## zinc blende Ge0.5Si0.5, substitutional Pt impurity at the Ge site
DD-RSH-CAM results
remark: a charge may not be stable
lowest stable defect charge state: -2 e

## wurtzite cadmium sulfide, substitutional Sb impurity at the Cd site
DFT-HSE06 results
remark: a further charge may be stable
lowest stable defect charge state: 0.00 e

## zirconia (Pca21, orthorhombic), substitutional Ru impurity at the Zr site
DD-RSH-CAM results
lowest stable defect charge state: -4 e

## magnesium oxide, interstitial Ti
DFT-HSE06 results
remark: a lower state may be missing; a further charge may be stable; this method missed its lab check
lowest stable defect charge state: 0.00 e

## YAG (YAG) (Ia-3d, cubic), substitutional Ta impurity at the Y site
DD-RSH-CAM results
remark: the carriers may be the host's own; a charge may not be stable
lowest stable defect charge state: -1 e

## ferroelectric orthorhombic hafnium oxide, substitutional Pd impurity at the Hf site
DD-RSH-CAM results
lowest stable defect charge state: -4 e

## cubic diamond (carbon), In substitutional
r2SCAN with HSE06 band edges results
remark: this method missed its lab check
lowest stable defect charge state: -1 e

## rhombohedral yttrium oxyfluoride, substitutional Mg impurity at the Y site
DFT-HSE06 results
remark: a further charge may be stable; not checked against measurements
lowest stable defect charge state: -1 e

## ordered Sc0.125Al0.875N (Cm, monoclinic), substitutional Fe impurity at the Al site, an ordered alloy, on the 2a site with 4 N neighbours at a mean 1.91 Å
DD-RSH-CAM results
remark: this method missed its lab check
lowest stable defect charge state: -1 e

## cubic strontium titanate (Pm-3m, cubic), substitutional Ru impurity at the Ti site
DFT-HSE06 results
lowest stable defect charge state: -2 e

## anatase TiO2 (I41/amd), interstitial Ar
DD-RSH-CAM results
remark: the carriers may be the host's own; a lower state may be missing; this method missed its lab check
lowest stable defect charge state: 0.00 e

## α-Si3N4 (P31c), interstitial As
DD-RSH-CAM results
remark: a lower state may be missing; a charge may not be stable; a further charge may be stable; the carriers may be the host's own; this method missed its lab check
lowest stable defect charge state: -5 e

## silicon carbodiimide nitride (Aea2, orthorhombic), substitutional B impurity at the N site, on the 8b site with 1 C neighbours at a mean 1.21 Å
DD-RSH-CAM results
remark: the carriers may be the host's own; a charge may not be stable
lowest stable defect charge state: -2 e

## diamond-cubic Ge (Fd-3m), Ni on Ge's site
r2SCAN with HSE06 band edges results
remark: a further charge may be stable; a charge may not be stable; this method missed its lab check
lowest stable defect charge state: -2 e

## 2H-tungsten disulfide (P63/mmc, hexagonal), substitutional Sr impurity at the W site
r2SCAN+rVV10 with HSE06 band edges results
remark: a further charge may be stable; a lower state may be missing
lowest stable defect charge state: -2 e

## h-BN (P63/mmc), Y on B's site
DD-RSH-CAM results
lowest stable defect charge state: -1 e

## rhombohedral molybdenum disulfide, substitutional Y impurity at the Mo site
r2SCAN+rVV10 with HSE06 band edges results
remark: a charge may not be stable; this method missed its lab check
lowest stable defect charge state: -3 e

## ordered Hf0.5Zr0.5O2 (P21, monoclinic), interstitial As, an ordered alloy
DD-RSH-CAM results
remark: a lower state may be missing; the guest may have taken a host atom's site; this method missed its lab check
lowest stable defect charge state: -3 e

## A-lanthanum oxide, substitutional Cl impurity at the O site, on the 1a site with 6 La + 6 O neighbours at a mean 2.94 Å
r2SCAN with HSE06 band edges results
remark: a further charge may be stable; this method missed its lab check
lowest stable defect charge state: 0.00 e

## B3 aluminum phosphide, substitutional Sn impurity at the P site
DD-RSH-CAM results
remark: this method missed its lab check
lowest stable defect charge state: -1 e

## boron carbide (Cm, monoclinic), substitutional Cl impurity at the C site, on the 2a site with 4 B neighbours at a mean 1.56 Å
DFT-HSE06 results
remark: the carriers may be the host's own
lowest stable defect charge state: -2 e

## magnesium aluminate spinel, substitutional Co impurity at the Mg site
DFT-HSE06 results
remark: a further charge may be stable; this method missed its lab check
lowest stable defect charge state: -1 e

## CuAu-I Ga0.5Al0.5As, substitutional Ta impurity at the Al site, an ordered alloy
DFT-HSE06 results
lowest stable defect charge state: 0.00 e

## 2H-MoSe2 (P63/mmc), Y on Mo's site
DD-RSH-CAM results
remark: a charge may not be stable; this method missed its lab check
lowest stable defect charge state: -3 e